First-principles data

Q: What does PW91 give for Mo2CoNi in Pmmm, #47 (remark: doubtful: it includes the strain energy of another functional's geometry)?
A: The ΔEf is 0.02 eV/atom.

Q: What does GGA-PBEsol give for NdNi3C in Pm-3m?
A: The ΔEf is -0.08 eV/atom.